Computed values

When β-Nb2N in P-31m is calculated with N12, the DOS near E_F (about ±0.4 eV) is 0.440 states/eV per atom.

When ZrInAl2 in P4/mmm is calculated with r²SCAN, the lattice constant a is 4.261 Å, the length of lattice vector c is 4.130 Å, the ρ is 5.759 g/cm^3 and the average nearest-neighbour interatomic distance is 2.967 Å.